Simulation summary

At the LDA+U level, a 2D sheet of H2CrO2 in Cmc21 (2L) (remark: not the ground state) shows a net spin moment of 0.80 μB per atom.